formula & system & method & remark & result \\
\hline
Ru at the Σ5 (001) twist boundary in body-centred cubic Mo & 1 solute atom per 0.99 nm² & DFT (r2SCAN) & only its sign was checked against measurements & Rice-Wang strengthening energy per solute atom (positive = strengthening, negative = embrittling), solute in its most stable site on either fracture surface 0.10 eV; ΔW_sep per unit area with the solute on its preferred fracture surface, at the most stable site 0.02 J m⁻² \\
interstitial N at the coincidence interface of B20 CoSi(001) with bcc Ta(110) & interfacial solute density of one atom per 1.15 nm², 6:15 surface cells in coincidence at 1°, tantalum layer strained by 2.7% and -3.2% & DFT (PBEsol) & the same calculation in r2SCAN missed its lab check; an idealized interface, with no sites tried inside the Ta; the interface was relaxed in a higher electronic state; the conductor would break within itself first & solute-induced change in the work of separation per solute atom in the Rice-Wang model, solute on the Ta side after fracture (negative = embrittling) -0.84 eV \\